Calculations on the homogeneous gas reaction in which ScBr3 and AlCl3 swap ligands to yield ScBr2Cl and AlBrCl2 with collision-limit rate theory on r2SCAN-D4//ωB97X-D3(BJ) (remark: not checked against measurements; no saddle was found, and the real rate may be far lower; the pair may be trapped as a complex) yield a log10 of an upper limit on the rate constant (cm³ molecule⁻¹ s⁻¹) at 100 °C in the high-pressure limit of -9.7, a log10 of an upper limit on the rate constant (cm³ molecule⁻¹ s⁻¹) at 200 °C in the high-pressure limit of -9.7, a log10 of an upper limit on the rate constant (cm³ molecule⁻¹ s⁻¹) at 300 °C in the high-pressure limit of -9.6 and a log10 of an upper limit on the rate constant (cm³ molecule⁻¹ s⁻¹) at 400 °C in the high-pressure limit of -9.6. With r2SCAN-D4//ωB97X-D3(BJ), we obtain for the gas-phase dissociative electron attachment e⁻ + AlMe(SiMe3) → Al(SiMe3)⁻ + CH3 (remark: not checked against measurements) a thermodynamic threshold (T = 0 K) of 1.54 eV. Calculations on AlClF2 adsorbed on the (100) facet of RuAl with Al as the terminating layer with r2SCAN+rVV10//rev-vdW-DF2 (remark: the same calculation in rev-vdW-DF2 missed its lab check) yield an E_ads (negative if bound) of -3.07 eV and a formation energy (reference phases: Al(s), HCl(g), HF(g), H2(g)) of -6.65 eV. With r2SCAN+rVV10, we obtain for aniline/Pt(111) (clean surface) (molecularly adsorbed at 0.94 per nm²) (remark: this method missed its lab check) an adsorption energy E_ads (negative = exothermic) of -2.67 eV.